crystal	space group	system	theory	density of states within about 0.2 eV of the Fermi level [states/eV per atom]
TiVGe2Si2	C2	-	r2SCAN	0.340
monoclinic Nb3WC2	Cm	+1% [001] uniaxial strain	SCAN	0.391
trigonal AlBAs2	P-3m1	-	PBEsol	0.371
monoclinic NbPtSe4	P2/m	pressurized to 8 GPa	PBE+D3(BJ)	0.688